{"formula": "gallium nitride", "sg": "P6_3mc, #186", "case": "brittle cleavage along a (10-10) sheet of B solutes occupying Ga lattice sites, wurtzite, 1.51 B atoms/nm² (1 per 4 primitive surface cells), charge-neutral supercell, cleaved across an interlayer spacing of 1.84 Å, both faces terminated by Ga and N, B at the relaxed surface after cleavage", "xc": "r²SCAN", "remark": "on a k-mesh that may miss the band edges", "calculated band gap of the slab (with its surface states) [eV]": 1.93}
{"formula": "pristine Ge(100) in the p(2×2) buckled-dimer reconstruction after an uptake of 6.3 Br atoms nm⁻²", "case": "recoil ejection of Br from the surface, PKA: outermost Br with 1 Br–Ge bond to the surface, direction: outward normal, cell: 1.28 nm², temperature: 0 K", "xc": "r²SCAN", "remark": "on a coarse k-mesh that may miss the band edges", "calculated band gap of the slab (before the kick) [eV]": 1.27}
{"formula": "hydroxylated monoclinic HfO2(-111) (2.3 terminal and 2.3 bridging OH per nm²) with 0.8 HCl per nm² added", "case": "recoil ejection of HfCl from the surface, surface-normal impulse toward the vacuum on all of HfCl, linked to the slab by 6 Hf–O bonds, its Hf located 2.41 Å below the uppermost atom, 1.31 nm² cell at 0 K", "xc": "r²SCAN", "remark": "on a coarse k-mesh that may miss the band edges", "calculated band gap of the slab (before the kick) [eV]": 4.60}
{"formula": "lithium tantalate(10-11) surface", "sg": "R3c, #161", "case": "LiNbO3 structure type, stepped 16.9 Å slab, surface cell 5.47 Å × 9.09 Å, γ = 86°", "xc": "r²SCAN", "remark": "may depend on the slab's thickness; the slab may have begun to change phase, so it may depend on the thickness; on a k-mesh that may miss the band edges", "calculated band gap of the slab (with its surface states) [eV]": 1.71}
{"formula": "bare α-Al2O3(1-102)", "case": "recoil ejection of O from the surface, T = 0 K, cell area A = 1.22 nm², outward recoil ⊥ surface, O bound to 4 substrate Al atoms, height −0.92 Å relative to the topmost atom", "xc": "r²SCAN", "remark": "on a coarse k-mesh that may miss the band edges", "calculated band gap of the slab (before the kick) [eV]": 4.85}